[HSE06] Pb3MgO (Pm-3m): bulk modulus = 54 GPa
[PBEsol] AlB2-type NbB2 (P6/mmm, hexagonal): bulk modulus = 302 GPa
[r²SCAN] Ga1 In1 P1 Sb1 (R3m, rhombohedral), +3% uniaxial strain along [11-20]: volume = 27.8 Å³/atom
[r²SCAN] SnGe7C2 (I-4m2), +1.5% uniaxial strain along [100]: volume = 19.2 Å³/atom
[HSE06] Ca1 Cd1 Nb4 O12 (C2/m, monoclinic), -1.5% uniaxial strain along [010]: volume = 13.0 Å³/atom
[r²SCAN] Co2 Mn1 Pd9 (P4/mmm, tetragonal): density of states within about 0.4 eV of the Fermi level = 0.790 states/eV per atom, spin polarisation near the Fermi level = -39.37 %, shear modulus (Hill average) = 61.81 GPa, Young's modulus (Hill average) = 165.6 GPa, elastic constant C11 = 218.1 GPa, elastic constant C12 = 153.2 GPa
[r²SCAN] Hg1 S2 Se2 Zn3 (R3m, rhombohedral): density = 5.652 g/cm³, mean distance to the nearest neighbour = 2.415 Å, lattice constant a = 3.996 Å, lattice constant c = 39.44 Å, mean distance from the Zn site to its 4 nearest neighbours = 2.428 Å
[LDA] Pt6CuSb (P4/mmm), P4/mmm order with 67% unlike pairs (remark: doubtful: it includes the strain energy of another functional's geometry): energy relative to the Fm-3m order = -12.76 meV/atom
[HSE06] K4Na2SbBi (P-6m2), -3.6% uniaxial strain along [1-100], other dimensions held: mean distance to the nearest neighbour = 3.394 Å, shortest distance from Na to its first shell of neighbours = 3.153 Å, longest distance from Na to its first shell of neighbours = 3.250 Å
[PBEsol] Au7 Pt1 Zr1 (Imm2, orthorhombic): density of states within about 0.2 eV of the Fermi level = 0.554 states/eV per atom, shear modulus (Hill average) = 22.31 GPa, Young's modulus (Hill average) = 64.18 GPa, Poisson's ratio (Hill average) = 0.439, longitudinal speed of sound in a polycrystal = 3.376 km/s, transverse speed of sound in a polycrystal = 1.117 km/s
[PET-OMat-S (machine-learned potential)] Mn7 Pd9 (I4/mmm, tetragonal) (remark: not the ground state): volume = 15.2 Å³/atom
[SCAN] Bi1 Sc2 Se3 Y2 (Cmmm, orthorhombic) (remark: doubtful: it includes the strain energy of another functional's geometry): energy of formation = -1.61 eV/atom